DFT results

formula	symmetry	system	theory	remark	result
CoFe9Mn3	P1	(12-2) surface	r2SCAN	-	COOH adsorption energy (r2SCAN) -1.82 eV; HCOO adsorption energy (r2SCAN) -2.49 eV; E_ads(COOH) − E_ads(HCOO) (r2SCAN) 0.66 eV
As2V	I4/mcm	(112) surface, slab: large	r2SCAN	-	COOH adsorption energy (r2SCAN) -1.54 eV; HCOO adsorption energy (r2SCAN) -2.54 eV; E_ads(COOH) − E_ads(HCOO) (r2SCAN) 1.000 eV
Cu2In6Ni	P-3m1	slab: large	r2SCAN	−1.06 eV on another face	COOH adsorption energy (r2SCAN) -0.59 eV